- β-Si3N4(0001) with 6.0 OH/nm² and 6.0 NH/nm², reaction O-[C3H9Si]* + Ru(EtCp)2 → O-Ru(EtCp)* + [C3H9Si]EtCp (Ru(EtCp)2 = bis(ethylcyclopentadienyl)ruthenium) at a full inhibitor layer of (dimethylamino)trimethylsilane (bound by SiMe3(NMe2) + H* → SiC3H9* + C2H7N; 2.0 per nm²), supercell area of 1.50 nm²: optB88-vdW//r2SCAN+rVV10 (remark: not checked against measurements; from a constrained structure, not a true saddle; the slab has a lower form) transition-state energy (relative to the separated reactants) 4.38 eV, activation barrier (from the adsorbed state) 5.23 eV
- Si(100)-(2×1), with one Cl on each dimer atom, reaction Cl* + Si2H6 → SiH3* + SiH3Cl, 1.18 nm² cell: optB88-vdW//r2SCAN+rVV10 (remark: not checked against measurements) reaction energy (from the separated reactants to the separated products) -0.32 eV
- reactant complex of the gas-phase reaction HfCpCl3 + B(OH)(OSiH3)2 → Hf(OB(OSiH3)2)CpCl2 + HCl, singlet; second reactant: a molecular model of boron's hydroxyl; surface modeled: silica: PBE0-D3(BJ)//ωB97X-D3(BJ) (remark: not checked against measurements) enthalpy at 298 K relative to the separated reactants -32.5 kJ/mol
- melt-quenched amorphous InGaZnO4 (quench rate 3 K/ps), O atom (bonded to 1 Ga and 3 Zn; 3.21 Å from the defect) at an O vacancy holding two H (charge 0; as two H on metals; the missing O was bonded to 3 In and 1 Zn; nearest metals Zn at 1.9 Å, In at 2.2 Å, In at 2.2 Å, In at 2.3 Å and Ga at 3.1 Å): r2SCAN (remark: such values missed their lab check; a learned potential made the glass; the sign means little, as η is near 1) quadrupole coupling C_Q of ¹⁷O 2.02 MHz, field-gradient asymmetry η 0.95
- monoclinic HfO2 (#14), Pb_Hf defect, lowest-energy configuration for each charge state: DD-r2SCAN (remark: the supercell may bias an open shell's anisotropy; not checked against measurements) lowest principal value of the elastic dipole (positive if it expands the crystal) (charge +1, Fermi level at the valence band top) 2.6 eV, middle principal value of the elastic dipole (positive if it expands the crystal) (charge +1, Fermi level at the valence band top) 7.8 eV, highest principal value of the elastic dipole (positive if it expands the crystal) (charge +1, Fermi level at the valence band top) 11.0 eV
- fcc Ir(001)/N/fcc Ir(001) junction with 6.8 N atoms per nm², sequence from the lowest layer up, close-packed atomic rows parallel to each other: r2SCAN (remark: an idealized interface) net Bader charge per area of the N -6.2 e/nm²
- gas-phase reaction Y(NEtMe)3 → Y(NEtMe)2 + NEtMe: ωB97M-V//PBE0-D3(BJ) (remark: not checked against measurements) bond dissociation enthalpy at 298 K 354.4 kJ/mol, Gibbs energy of reaction at 298 K and 1 bar 292 kJ/mol, Gibbs energy of reaction at 500 K and 1 bar 247 kJ/mol, Gibbs energy of reaction at 700 K and 1 bar 204 kJ/mol
- model 2 of the SiO2/Si(001) interface, Si atom (bonded to 4 O at 1.62 to 1.65 Å; 3.9 Å from the defect's centre; 2.3 Å into the amorphous SiO2 from the interface) at interstitial H (charge +1; 5.4 Å into the amorphous SiO2 from the interface) in a stack: HSE06 (remark: one small model of the interface) intrinsic-atomic-orbital (IAO) charge of Si (ground state) 1.84 e
- α-cristobalite SiO2(101) slab with single (Q3) silanols at a coverage of 4.9 nm⁻², C atom (in a molecule with no bond to the surface; bonded to 3 H and Hf) of intact adsorbed Hf(MeCp)2Me(OMe), adsorbed at a surface density of 0.61 × 10¹⁴ per cm²: PBEsol ΔSCF on r2SCAN+rVV10 geometries (remark: its lab check passed, but had no case like this) core-level C 1s binding energy (from the vacuum level of the adsorbate-free surface, calibrated to one measured line) 288.59 eV
- clean m-ZrO2(-111), reaction Zr* + 2 AlCl3(g) → [2 Al in Zr's place, with 2 Cl adsorbed]* + ZrCl4(g) at a top Zr atom (originally bonded to 6 O), cell area 1.33 nm²: HSE06-D3(BJ)//r2SCAN+rVV10 (remark: not checked against measurements) reaction energy of the conversion -3.40 eV
- [Rh(OH)(H2O)5]2+ in water, octahedral, spin multiplicity 1: ωB97M-V/SMD//B3LYP-D4 with no outer waters intrinsic atomic orbital charge on Rh 1.41 e, mean intrinsic atomic orbital charge per water ligand 0.22 e, intrinsic atomic orbital charge on the hydroxide ligand -0.52 e, intrinsic atomic orbital charge on the most positive H 0.452 e
- amorphous HfO2 on monolayer WS2, O atom (bonded to 1 H at 0.96 Å and 3 Hf at 2.17 to 2.61 Å; 1.4 Å into the amorphous HfO2 from the interface) in a stack: PBEsol ΔSCF on HSE06+D3(BJ) geometries (remark: atoms' shifts narrowly missed their lab check; one small model of the interface) core-level O 1s binding-energy shift (relative to the mean line inside the amorphous HfO2) 1.09 eV, initial-state part of the O 1s shift (relative to the mean line inside the amorphous HfO2) 0.53 eV, final-state (screening) part of the O 1s shift (relative to the mean line inside the amorphous HfO2) 0.56 eV
- the reaction Al(CH3CH(CH2)CH3)2(hfac)* → Al(CH3CH(CH2)CH3)(hfac)* + CH3CH(CH2)CH3* on Al-terminated θ-CuAl2(001), hfac: hexafluoroacetylacetonate: harmonic transition-state theory on optB88-vdW//rev-vdW-DF2 (remark: the same calculation in rev-vdW-DF2 missed its lab check on barriers; further bonds break past the saddle) log10 of the forward rate constant in s⁻¹ (200 °C) 7.4, log10 of the forward rate constant in s⁻¹ (300 °C) 8.4, log10 of the forward rate constant in s⁻¹ (400 °C) 9.2, log10 of the backward rate constant in s⁻¹ (300 °C, per site at unit coverages) 4.4, log10 of the reaction probability per collision from the gas (300 °C) 0.0
- MoSi2 (#139), (211) surface plane, outer planes as cut: Si/Si/Mo/Si at depths of 0.0/0.5/0.9/1.4 Å, axes: 3.2 × 3.2 × 7.9 Å: RPBE//rev-vdW-DF2 (remark: not checked against measurements) surface energy (at mid-range chemical potentials) 2.3 J/m²
- rutile polymorph of TiO2, (111) thin film at an equibiaxial strain of +2%, C2/c phase, axes of the rutile prototype with a ≤ b: LDA (remark: the same calculation in PBEsol on the r2SCAN+rVV10 structure missed its lab check; functionals give different space groups) optical permittivity along a 7.14, optical permittivity along b 7.14, optical permittivity along c 8.83
- amorphous indium gallium oxide with an atomic In:Ga ratio of 1:2, In atom (bonded to 6 O at 2.09 to 2.24 Å), quenched structure 1, no defects: r2SCAN (remark: such values missed their lab check, which had only other elements; a learned potential made the glass) quadrupole coupling C_Q of ¹¹⁵In 169 MHz, field-gradient asymmetry η 0.81